fluorite-type Sn$_{2}$Pt, (311) face, 5.8-Å-thick slab
functional: HSE06 hybrid DFT
remark: doubtful
work function: 4.52 eV

Y$_{6}$As$_{2}$Sb$_{3}$Bi (space group P$\bar{1}$), neutral Bi-on-Sb antisite (site 1 of 2), 36 atoms/cell
functional: r2SCAN meta-GGA
density of states within about 0.4 eV of the Fermi level: 0.118 states/eV per atom

CuSr$_{2}$ (space group I4/mmm), (110) face, 8.0-Å-thick slab
functional: DFT (PBEsol)
density of states within about 0.2 eV of the Fermi level: 1.053 states/eV per atom

InAuZr (space group P6$_{3}$/mmc)
functional: r2SCAN meta-GGA
density of states within about 0.4 eV of the Fermi level: 0.388 states/eV per atom

La2Pd6Al (space group R-3m), (10-11) surface, 9.6 Å film
functional: DFT (PBEsol)
calculated band gap: 0.00 eV

Sb2AsS2 (space group C2/m), Ta substituting for Sb (5-fold site), 1 in 12
functional: r2SCAN+D3(BJ)
lattice constant a: 11.22 Å
lattice constant b: 3.875 Å
lattice constant c: 12.37 Å
mean distance from the doped site to its 5 nearest neighbours: 2.402 Å
change in volume per atom: 0.412 %

L12 Ni$_{3}$Pt, Rh-for-Pt substitution, 1/8 substitution
functional: AM05
density of states within about 0.4 eV of the Fermi level: 1.551 states/eV per atom
spin polarisation near the Fermi level: -46.75 %
largest spin moment on one atom: 0.767 μB

Cu$_{5}$Rh, film, in (010) orientation,, ~7 Å thick, outermost Cu replaced by Ag
functional: HSE12s
calculated band gap: 0.00 eV

AgPSe (space group Pnma), (100) face, 6.1-Å-thick slab
functional: DFT (PBEsol)
surface energy: 0.20 J/m2

Ni2BiSbAsP (space group P21)
functional: HSE06 hybrid DFT
remark: doubtful: it includes the strain energy of another functional's geometry
formation energy: -0.18 eV/atom

MgBe2Se3 (space group Cc)
functional: DFT (PBEsol)
bulk modulus: 66 GPa

Al$_{7}$Ni$_{4}$CoPt$_{2}$ (space group Pm)
functional: DFT (PBEsol)
net magnetic moment: 0.03 μB/atom

Fr2AsCl5 (space group I4mm), S substituting for Cl (site 2 of 2), 1 in 20
functional: HSE06 hybrid DFT
lattice constant a: 7.957 Å
lattice constant c: 9.687 Å
mean distance from the doped site to its nearest neighbour: 2.134 Å
change in volume per atom: 0.103 %

Zn$_{2}$Hg$_{3}$Se$_{5}$ (space group Cm), Bi-for-Hg substitution (site 2 of 3), 1/9 substitution
functional: optB86b-vdW
remark: doubtful: it includes the strain energy of another functional's geometry
substitution energy: -0.04 eV

IrTa$_{3}$Zr$_{2}$ (space group P6$_{3}$/mmc), (10$\bar{1}$0) face, 14.3-Å-thick slab
functional: HSE06 hybrid DFT
density of states within about 0.2 eV of the Fermi level: 0.750 states/eV per atom

ZnLaSi (space group I$\bar{4}$m2), (100) face, 6.3-Å-thick slab
functional: DFT-LDA
density of states within about 0.2 eV of the Fermi level: 0.854 states/eV per atom

Nb5W4 (space group I4/mmm), (100) surface, 9.7 Å film
functional: HSE06 hybrid DFT
work function: 3.93 eV

Ga$_{2}$Al$_{2}$N$_{2}$PSb (space group Amm2)
functional: HSE06 hybrid DFT
density of states within about 0.4 eV of the Fermi level: 0.115 states/eV per atom

KBaBi (space group P63/mmc), (11-20) surface, 12.1 Å film
functional: DFT (PBEsol)
work function: 2.67 eV

Zn$_{5}$HgS$_{5}$Se (space group P3m1), P-for-S substitution (site 5 of 5), 1/20 substitution
functional: rev-vdW-DF2
calculated widest gap near the Fermi level: 0.910 eV
calculated gap between filled and empty levels: 0.000 eV

SrAl2S4 (space group Cccm), Ge substituting for Al, 1 in 12
functional: HSE06 hybrid DFT
remark: doubtful: it includes the strain energy of another functional's geometry
substitution energy: 3.41 eV

Rh$_{14}$FeCr (space group P4/mmm), neutral Rh vacancy (site 2 of 5), 32-atom cell, μ$_{i}$ = μ$_{i}$(pure element)
functional: SevenNet-0 (machine-learned potential)
formation energy: 0.79 eV

tin sesquioxide (space group C2/m), neutral O vacancy (site 1 of 3), 30 atoms/cell
functional: rVV10
mean outward shift of the defect site's first shell of neighbours: 0.083 Å
largest shift of a host atom: 0.400 Å

Cu$_{6}$Pt$_{5}$Pd$_{3}$Co$_{2}$ (space group P1)
functional: DFT (PBEsol)
formation energy: -0.03 eV/atom